Crystal  System  Functional  Remark  pre-reaction adsorption energy (negative = energetically favorable) [eV]  E(separated products) − E(separated reactants) [eV]  Reaction energy ΔEr before product desorption, referenced to the separated reactants [eV]  Energy change on desorption of the product molecule (adsorbed → gas) [eV]
α-cristobalite SiO2(101) at a hydroxyl coverage of 4.9 nm⁻² (one OH per silanol Si)  reaction O-H* + AlBr3 → O-AlBr2* + HBr (first ligand exchange), cell area 1.63 nm²  HSE06-D3(BJ)//r²SCAN+rVV10  not checked against measurements  -1.79  -1.29  -1.67  0.38